Calculated properties

hybrid DFT (HSE06) gives the As_Sn defect in Pd₆Sn₂P [#157] (sublattice concentration 1/12) a ΔE_sub of 0.91 eV.